Computed values

- Zn2MgO3 (space group C2), ordered C2 structure with 50% unlike-atom pairs: PBE ΔE relative to the C2 ordered structure (56% unlike pairs) 0.809 meV per atom